Computed values

Calculations on Mg2Pt [C2/c] with LDA yield a volume of 16 Å³ per atom.

With LDA, we obtain for InTe [R3m, rhombohedral] (-4.5% biaxial (0001) strain at constant perpendicular cell length) an energy relative to the unstrained cell of 37.99 meV/atom and a mean in-plane stress, positive in tension of -4.364 GPa.